{"compound": "the reaction SiCl* + H* → HCl* + Si* on Ir(111)", "method": "harmonic transition-state theory on RPBE//rev-vdW-DF2", "log10 of the forward rate constant in s⁻¹ (200 °C, per site at unit coverages)": -6.8, "log10 of the forward rate constant in s⁻¹ (300 °C, per site at unit coverages)": -3.4, "log10 of the forward rate constant in s⁻¹ (400 °C, per site at unit coverages)": -0.9, "log10 of the backward rate constant in s⁻¹ (300 °C, per site at unit coverages)": 11.9}
{"compound": "Σ85 (760)[001] symmetric tilt grain boundary in fcc Al", "method": "r2SCAN meta-GGA", "remark": "not checked against measurements; may depend on the cell's size", "work of separation to the crystal's plain, relaxed faces [J/m²]": 1.88}